Computed values

At the HSE06 on r2SCAN geometries level, a Ga atom (with a share of the trapped electrons; neighbours O at 1.96, 1.98 and 2.01 Å; H at 1.76 Å; nearest metal Ga at 2.43 Å; 1.36 Å from the defect) at an O vacancy holding one H (charge -1; as H on metal; the missing O was bonded to 2 Ga and 1 Zn; nearest metals Ga at 1.4 Å, Ga at 2.1 Å, Zn at 2.6 Å, Ga at 2.9 Å and Ga at 3.1 Å) in amorphous InGaZnO_x (In/Ga/Zn molar ratio 1/2/1) (remark: such values missed their lab check; a learned potential made the glass; it may ionize in a larger cell; metals trap two of the electrons, and in HSE06 such forms are almost never as stable as charge +1) shows a C_Q (e²qQ/h) of ⁷¹Ga of 14.8 MHz and an electric-field-gradient (EFG) asymmetry η of 0.65.

According to r2SCAN on HSE06 geometries, a vacancy–phosphorus defect pair (v_{C}–P_{Si}) in zinc-blende silicon carbide (3C polytype, charge +2, spin 1/2, about C3v symmetry, nucleus: C with 1 P at 1.82 Å and 3 Si at 1.91 Å, 1.82 Å from the atom with the most spin, mean of 3 alike) (remark: in a test radical the isotropic part was over 25% off the all-electron value) has an isotropic ¹³C hyperfine coupling constant of 20.1 MHz and a ¹³C anisotropic hyperfine parameter b (A∥ = a + 2b) of 5.71 MHz.

At the r2SCAN+rVV10 level, one Ne atom in amorphous La2Si2O7 (at one cell's lowest site, centred 2.68 Å from the nearest atom of the undisturbed glass, closest contact Ne to O 2.73 Å, at rest) (remark: a learned potential made the glass) shows a net Bader charge of the neon atom of -0.03 e, a max. glass-atom displacement of 0.06 Å and an energy cost of deforming the glass of 0.01 eV.

According to r2SCAN on HSE06 geometries, a hydrogen–tungsten defect pair (Hᵢ–W_{Hf}) in baddeleyite-type hafnium oxide (charge -1, spin 1, about C1 symmetry, nucleus: W with 1 H at 1.64 Å and 7 O at 2.01 to 2.67 Å, part of the defect and with the most spin) (remark: transition-metal guests' couplings missed their lab check; the orbital term is left out, and may be large; the isotropic part lacks core polarization; in a test radical the isotropic part was over 25% off the all-electron value) has an axial part b of the tungsten-183 hyperfine interaction (A∥ = a_iso + 2b) of 10.3 MHz.

At the transition-state theory on RPBE with r2SCAN+rVV10's prefactor level, an isolated Zn adatom at a close-packed step edge of Cu(100) (remark: the same calculation in r2SCAN+rVV10 missed its lab check on barriers) shows a downhill hop rate across the step edge, per path, 25 °C of 1e+08 s⁻¹, a downhill hop rate across the step edge, per path, 100 °C of 9e+08 s⁻¹, a downhill hop rate across the step edge, per path, 250 °C of 1.1e+10 s⁻¹ and a downhill hop rate across the step edge, per path, 400 °C of 4.1e+10 s⁻¹.

According to ωB97M-V//ωB97X-D3(BJ), the gas-phase dissociation W(NtBu)2(NMe2)⁺ → W(NtBu)2 + NMe2⁺ (rearranged) (remark: not checked against measurements; spin-contaminated) has a dissociation energy D_0 of 3.03 eV.

According to r2SCAN meta-GGA, a silicon–fluorine defect pair (Si_{Ge}–F_{O}) in argutite (germanium dioxide) (net charge +1 e) (remark: such values missed their lab check) has an O 1s binding energy shift relative to defect-free bulk in the initial-state approximation (single atom 3.5 Å from the defect centre) of 0.69 eV and an initial-state O 1s core-level binding-energy shift relative to the perfect crystal, averaged over 2 atoms 4.6 Å from the defect center of 0.45 eV.

According to r2SCAN meta-GGA, centrosymmetric orthorhombic (Pbcn) Hf₀.₅Zr₀.₅O₂ with Mg dopants on 3.12% and Ta dopants on 6.25% of the metal sites (fully relaxed Zr₁₅Hf₁₄Ta₂MgO₆₄ supercell, one special quasi-random structure) (remark: not checked against measurements) has a total energy relative to the ferroelectric orthorhombic phase (Pca21) of 29.8 meV per formula unit.

According to r2SCAN-D4//ωB97X-D3(BJ), the protolytic elimination of HI from Hf(OH)₃I + H₂O to form Hf(OH)₄ in the gas phase (remark: the same calculation in ωB97M-V missed its lab check on transition metals' reaction enthalpies) has an enthalpy change from reactants to products at 298 K of 27.8 kJ mol⁻¹.

According to optB86b-vdW, a HfSSe (S-Hf-Se from the bottom) on HfS₂ bilayer midway between AbC AcB and AbC BaC stacking (stacking listed bottom to top, anions in uppercase, layers strained to a common in-plane lattice constant) (remark: not checked against measurements; sensitive to the choice of valence shells) has an E_tot − E_tot(AbC AcB stacking) of 11.15 meV per unit cell and a vdW gap d_vdW (atomic plane to atomic plane) of 3.111 Å.

At the HSE06 hybrid DFT level, a molybdenum-for-titanium substitution (Mo_{Ti}) in rutile (titanium dioxide) (charge +1, spin 1/2, about Cs symmetry, nucleus: Ti with 6 O at 1.93 to 2.01 Å, 3.61 Å from the atom with the most spin, mean of 2 alike) (remark: hardly checked against measurements for such a metal; its structure isn't quite that of the measured centre) shows a smallest-magnitude principal value of the ⁴⁷Ti hyperfine tensor of -2.96 MHz, an intermediate-magnitude principal value of the ⁴⁷Ti hyperfine tensor of -2.97 MHz, a ⁴⁷Ti principal hyperfine coupling constant (largest in magnitude) of -4.30 MHz and a core-polarization (CP) term of the ⁴⁷Ti contact hyperfine interaction of 0.64 MHz.

At the r2SCAN on HSE06 geometries level, Hf on Zr's site next to Si on Zr's site in monoclinic ZrO2 (P21/c) (charge -1, spin 1/2, about C1 symmetry, nucleus: O with 3 Zr at 2.08 to 2.14 Å, 2.84 Å from the atom with the most spin) (remark: in a test radical the isotropic part was over 25% off the all-electron value) shows an isotropic ¹⁷O hyperfine constant A_iso of -41.6 MHz and a ¹⁷O dipolar hyperfine coupling T (A∥ = a_iso + 2T) of -3.80 MHz.